We ran r2SCAN+rVV10 on SrFeN2 (P-1, no. 2) and found that its cell volume per atom is 14 A^3/atom.
When Ca(N3)2 (calcium diazide) (Fddd, no. 70) is calculated with r2SCAN meta-GGA, the ρ_calc is 2.24 g/cm^3, the decomposition energy (negative if stable) is 78 meV per atom and the cohesive energy of the solid is 4.60 eV atom⁻¹. Measurements on it find a density of 2.2 g/cm³.
We ran r2SCAN meta-GGA on a V2MoC3(131) slab (C2/m, no. 12) and found that its surface energy γ is 1.3 J/m^2.
We ran r2SCAN+rVV10 on K2Au2TiTe4 (C222, no. 21) and found that its bulk elastic modulus is 29 GPa.
We ran r2SCAN meta-GGA on Co3IrGe6Te2 (P1, no. 1) and found that its G-modulus is 69 GPa and its E-modulus is 171 GPa.
We ran HSE06+D3 on AgCdGaTe3 (Cm, no. 8) and found that its cell volume per atom is 31 A^3/atom.
When MgRh2Bi (P4/nmm, no. 129) is calculated with DFT (PBEsol), the enthalpy of formation is -0.1 eV atom⁻¹.
When Mg2Ti3Pt23 (P4mm, no. 99) is calculated with r2SCAN meta-GGA, the bulk elastic modulus is 244 GPa.
When ThGeO (P4/nmm, no. 129) is calculated with r2SCAN meta-GGA, the cell volume per atom is 20 A^3/atom.
When CuSc6Hf2N9 (R-3m, no. 166) is calculated with r2SCAN meta-GGA, the calculated smallest valence-to-conduction band separation at the same k-point is 0.47 eV.
When FePd3Pb (I4/mmm, no. 139) is calculated with r2SCAN meta-GGA, the enthalpy of formation is -0.2 eV atom⁻¹.
When MnGaAl3 (Imma, no. 74) is calculated with r2SCAN meta-GGA, the G-modulus is 50 GPa and the E-modulus is 126 GPa.
When Mg3V2O8 (magnesium orthovanadate) (Cmce, no. 64) is calculated with DFT (PBEsol), the calculated band gap is 3.4 eV. Measurements on it find an optical gap of 3.85 eV (fundamental absorption boundary, optical absorption).
We ran r2SCAN meta-GGA on NaGdCuGe24Si32P5 (P1, no. 1) and found that its calculated band gap is 0.3 eV.
When the (103) surface of Bi2O2Te (I4/mmm) is calculated with r2SCAN+rVV10, the surface energy γ is 0.6 J/m^2.
When CuNiF6 (P-1, no. 2) is calculated with HSE06 hybrid DFT, the calculated band gap is 1.9 eV.